{"formula": "Sc₂O₂Se", "sg": "P3̄m1", "xc": "HSE03", "computed minimum direct energy gap [eV]": 2.732}